an O vacancy with 2 N in place of 2 O beside it near the interface of amorphous La2O3 on amorphous SiO2, 1.8 Å into the amorphous La2O3 from interface 1 by HSE06 (remark: one site in one model; the glass itself may hold the carrier; a lower electronic state wasn't relaxed; the defect moves or rebonds away from this site; includes a wider rearrangement of the stack; this method missed its lab check) -> ε(0/-2) − E_VBM, a-La2O3 4.48 eV